DFT results

Crystal; Symmetry; Case; Theory; Result
CoNiInSb; Pmn2_1, orthorhombic; -; PET-OMat-S (machine-learned potential); θD from the mean sound velocity 289.6 K
CoVSe3; P21/m; -; DFT-r2SCAN; enthalpy of formation -0.58 eV/atom
Y4PdPtAl2; Pmm2, orthorhombic; 1 + 1 superlattice; DFT-PBEsol; average volume per atom 22.7 Å³ per atom
Rb2KCu3AsP; R3m, rhombohedral; -; DFT-r2SCAN; enthalpy of formation -0.37 eV/atom